At the PBEsol ΔSCF on r²SCAN+rVV10 geometries level, a surface Zn atom (bonded to O and 2 F, and to N of the adsorbate; 0.2 Å below the adsorbate-free surface's top heavy atom) beside intact adsorbed SiMe2(NMe2)2 on fluorinated wurtzite ZnO(10-10), with 11.9 F per nm² (coverage 0.75 per nm²) (remark: its lab check passed, but had no case like this; the surface is metastable, as it has a lower form; its calibration, in a metal, may not carry over; a bond of the surface opens) shows a Zn 2p3/2 binding energy (referenced to the vacuum level of the adsorbate-free surface, calibrated to one measured line) of 1027.62 eV.